Computed values

## PbCdTe2 [R-3m]
DFT (PBE) results
remark: doubtful
density of states within about 0.2 eV of the Fermi level: 0.096 states/eV per atom